DFT results

Within rev-vdW-DF2, an ordered monolayer of the carboxylic acid C13H23F3O2 (R-COOH → RCOO* + ½ H2, R = 12,12,12-trifluorododecyl) on adsorbate-free RuAl(110) (coverage 3.99 molecules nm⁻², 1 per surface cell) (remark: this kind of calculation missed its lab check; r2SCAN+rVV10's magnetism here may be an artefact; such tilts were far too large) is found to have a tilt of the tails from the surface normal of 42 degrees.